| Formula | Symmetry | System | Functional | Computed energy of the lowest unoccupied state relative to the highest occupied state [eV] |
|---|---|---|---|---|
| Zr2S3Te | C2/m | substitutional As on the S site (site 2 of 3), 1 in every 18 substituted | r²SCAN+D3(BJ) | 0.000 |
| 2H-MoTe2 | P63/mmc | substitutional K on the Mo site, 1 in every 8 substituted | HSE06 | 0.000 |